Computed values

With hybrid DFT (HSE06), we obtain for interstitial Ta in wurtzite aluminum nitride (#186) a distance from the Ta atom to its nearest neighbour, N (charge +5) of 1.96 Å, a distance from the Ta atom to its nearest neighbour, N (charge +3) of 2.07 Å, a distance from the Ta atom to its nearest neighbour, N (charge +2) of 2.18 Å, a distance from the Ta atom to its nearest neighbour, N (charge +1) of 2.19 Å, a distance from the Ta atom to its nearest neighbour, N (charge 0) of 2.26 Å and a distance from the Ta atom to its nearest neighbour, N (charge -1) of 2.00 Å.